{"formula": "Zr5C3Si2", "sg": "R-3m", "xc": "DFT (PBE)", "remark": "doubtful: the average over energy may be far from the value at the Fermi level itself, and can even change the other way", "density of states N(E) averaged over approximately EF ± 0.2 eV [states/eV per atom]": 0.285}
{"formula": "NbVCSi", "sg": "R3m, #160", "case": "-1.5% (0001) biaxial strain, out-of-plane dimension fixed", "xc": "DFT (PBE)", "density of states N(E) averaged over approximately EF ± 0.2 eV [states/eV per atom]": 0.918, "Fermi velocity averaged over the Fermi surface [10⁵ m/s]": 3.399, "energy difference ΔE with respect to the unstrained lattice [meV atom⁻¹]": 7.961, "mean in-plane stress σ∥ (positive = tensile) [GPa]": -6.180}
{"formula": "WSiC2", "sg": "R3m, #160", "xc": "MS2", "density of states N(E) averaged over approximately EF ± 0.2 eV [states/eV per atom]": 0.386, "Fermi velocity averaged over the Fermi surface [10⁵ m/s]": 3.437}
{"formula": "Ti2V2Si3Hf", "sg": "Pm, #6", "xc": "DFT (r2SCAN)", "density of states N(E) averaged over approximately EF ± 0.2 eV [states/eV per atom]": 0.697}
{"formula": "CuBa", "sg": "Pm-3m, #221", "xc": "PBE+SOC", "density of states N(E) averaged over approximately EF ± 0.2 eV [states/eV per atom]": 0.967, "Fermi velocity averaged over the Fermi surface [10⁵ m/s]": 5.058, "relative total energy (P63/mmc phase taken as zero) [meV atom⁻¹]": 143.7}
{"formula": "Sr2PdZnSi6", "sg": "Cm", "case": "at 15 GPa", "xc": "DFT (PBE)", "density of states N(E) averaged over approximately EF ± 0.2 eV [states/eV per atom]": 0.218}
{"formula": "Zr3C", "sg": "P6322, #182", "case": "lattice fixed to that of Zr3O", "xc": "DFT (PBE)", "density of states N(E) averaged over approximately EF ± 0.2 eV [states/eV per atom]": 0.967}
{"formula": "BaPd2As2", "sg": "P4/mmm", "xc": "DFT (PBE)", "density of states N(E) averaged over approximately EF ± 0.2 eV [states/eV per atom]": 0.414}
{"formula": "Cu3Ir3V2", "sg": "P-4m2, #115", "case": "at 15 gigapascals", "xc": "DFT (PBEsol)", "density of states N(E) averaged over approximately EF ± 0.2 eV [states/eV per atom]": 0.935}
{"formula": "Ge2Au2Te5", "sg": "P-3m1, #164", "xc": "DFT-LDA", "remark": "doubtful", "density of states N(E) averaged over approximately EF ± 0.2 eV [states/eV per atom]": 0.406}
{"formula": "SnZnTe2", "sg": "R-3m", "case": "at 4 GPa", "xc": "SCAN", "density of states N(E) averaged over approximately EF ± 0.2 eV [states/eV per atom]": 0.308, "Fermi velocity averaged over the Fermi surface [10⁵ m/s]": 9.201}
{"formula": "NiPtFeMn", "sg": "P4mm, #99", "case": "under biaxial strain of -1.6% in the (110) plane", "xc": "DFT (PBEsol)", "density of states N(E) averaged over approximately EF ± 0.2 eV [states/eV per atom]": 0.804, "Fermi velocity averaged over the Fermi surface [10⁵ m/s]": 3.313, "spin polarization ratio near the Fermi energy [%]": -36.43, "max. atomic spin moment ms [μB]": 3.385, "energy difference ΔE with respect to the unstrained lattice [meV atom⁻¹]": 5.882, "mean in-plane stress σ∥ (positive = tensile) [GPa]": -4.677}